formula  case  functional  remark  result
a-SiO2 (4.1 Si-CH3/nm²)  Cl atom (bonded to Si of the surface) of reacted Cl2 (split into CH3Cl (with CH3 from the slab, with no bond to the surface) and Cl (on Si)), 0.69 nm⁻² coverage  r2SCAN ΔSCF on r2SCAN+rVV10 geometries  not checked against measurements; one small patch, and a learned potential made the glass; other products may be lower  BE(Cl 2p3/2) − BE(Cl 2p3/2, Cl bonded to Cl in Cl2 gas) -2.50 eV; ΔBE_initial(Cl 2p3/2) vs Cl bonded to Cl in gas-phase Cl2 -1.56 eV; final-state term of the Cl 2p3/2 CLS (ref. Cl bound to Cl in gas-phase Cl2) -0.94 eV
bare Pnma-NiSi(010) (shortest cell edge along b)  Cl atom (bonded to Mo) of intact adsorbed MoCl5, 0.89 nm⁻² coverage  RPBE ΔSCF on r2SCAN+rVV10 geometries  not checked against measurements; the thin slab distorts; the surface is metastable, as it has a lower form; partly dissociated, with a bond stretched by over 18%; at best metastable, as a reacted form is lower; a charge-transfer final state, so the main line may lie higher  Cl 2p3/2 binding energy plus the adsorbate-free surface's work function minus the 2p3/2 binding energy of Cl bonded to H in gaseous HCl -5.21 eV
p(2×2)-O/Ir(111) (0.25 ML, fcc hollow)  Cl atom (bonded to B, and to Ir of the surface; one of 2 alike) of intact adsorbed BCl3, 0.98 nm⁻² coverage  RPBE ΔSCF on r2SCAN+rVV10 geometries  not checked against measurements; partly dissociated, with a bond stretched by over 18%; a bond of the surface opens  Cl 2p3/2 binding energy plus the adsorbate-free surface's work function minus the 2p3/2 binding energy of Cl bonded to B in gaseous BCl3 -3.14 eV
bare rutile-phase SnO2 (110) substrate  Cl atom (in ClMoO2; bonded to Mo, and to Sn of the surface) of the adsorbed product of the step MoO2Cl2 → MoO2Cl* + Cl*, 0.78 nm⁻² coverage  HSE06 ΔSCF on r2SCAN+rVV10 geometries  not checked against measurements; the product may have lower forms  Cl 2p3/2 BE shift (reference: Cl attached to Mo in MoO2Cl2 vapor) -0.96 eV